Computed values

CaFeNiSi₂ in I4̄m2, no. 119, neutral Si vacancy (VSi), supercell of 45 atoms | DFT-PBEsol | density of electronic states g(E) within roughly 0.4 eV on either side of the Fermi level: 0.635 states/eV per atom | spin polarization near EF: -5.83 % | net magnetic moment of the simulation cell (spin only): 2.686 μ_B | maximum atom-resolved spin moment: 1.618 μ_B